Computed values

At the PBEsol level, TiMoCo10 in R-3 shows a magnetic moment per atom of 0.8 μB per atom. At the HSE06 level, MnRhNiIn in Pmmm shows a magnetic moment per atom of 1.2 μB per atom. At the r2SCAN level, Fe2GaC in P-6m2 shows a magnetic moment per atom of 0.0 μB per atom. According to mTASK, Rb2LiCrH6 in P-3m1 has a magnetic moment per atom of 0.3 μB per atom. According to mBEEF, Ni2BiSbO8 in Imm2 has a magnetic moment per atom of 0.2 μB per atom. According to r2SCAN, orthorhombic BaVS3 has a magnetic moment per atom of 0.2 μB per atom. At the r2SCAN level, Ni3In in P63/mmc (at 8 GPa) shows a magnetic moment per atom of 0.2 μB per atom. At the vdW-DF-cx level, AlB2-type CrB2 (+1.5% biaxial strain parallel to (0001)) shows a magnetic moment per atom of 0.1 μB per atom.